| crystal | space group | method | remark | result | experimental value |
|---|---|---|---|---|---|
| Mo5Cr11 | Pm | r2SCAN meta-GGA | - | volume per atom 14 Å^3/atom | - |
| SrAgIn2 | R-3m | r2SCAN meta-GGA | - | product of resistivity and electron mean free path along the least favourable axis 44.1 ×10⁻¹⁶ Ω m² | - |
| orthorhombic Sr<sub>3</sub>Mg<sub>4</sub>Au<sub>4</sub> | Immm | r2SCAN meta-GGA | - | elastic constant C<sub>44</sub> 16.5 GPa; elastic constant C<sub>55</sub> 15.9 GPa; elastic constant C<sub>66</sub> 38.8 GPa | - |
| orthorhombic Cs<sub>2</sub>LiNd(BO<sub>3</sub>)<sub>2</sub> | Pbcm | r2SCAN meta-GGA | 4f levels left out | convex hull distance ΔE<sub>hull</sub> 0.0 meV per atom; theoretical density 4.77 g/cc | - |
| LaPd4Si12 | Im-3 | r2SCAN meta-GGA | - | optical absorption per unit volume of a small spherical particle in water between 400 and 700 nm 12 μm²/μm³; optical absorption per unit volume of a small spherical particle in water between 700 and 1350 nm 5.6 μm²/μm³ | - |
| monoclinic AlIrCl<sub>6</sub> | C2 | r2SCAN meta-GGA | - | E<sub>g</sub> (r2SCAN, no SOC) 2.55 eV | - |
| triclinic C<sub>6</sub>H<sub>12</sub>CuN<sub>6</sub>O<sub>10</sub> | P-1 | r2SCAN+U+rVV10 | - | nearest-neighbour N–H distance 1.01 angstrom; nearest-neighbour C–H distance 1.09 angstrom; nearest-neighbour O–N distance 1.23 angstrom; nearest-neighbour C–O distance 1.26 angstrom; nearest-neighbour Cu–O distance 1.93 angstrom | - |
| monoclinic Yb(IO<sub>3</sub>)<sub>3</sub> | P2<sub>1</sub>/c | r2SCAN meta-GGA | - | convex hull distance ΔE<sub>hull</sub> 0.0 meV per atom; cohesive energy E<sub>c</sub> 3.37 eV/atom; theoretical density 5.81 g/cc; formation enthalpy with spin-orbit coupling -0.951 eV/atom | Yb(IO3)3 (phase not stated): density = 6.03 g/cm³ (calculated X-ray density), formation enthalpy = -1347 kJ/mol (298.15 K) |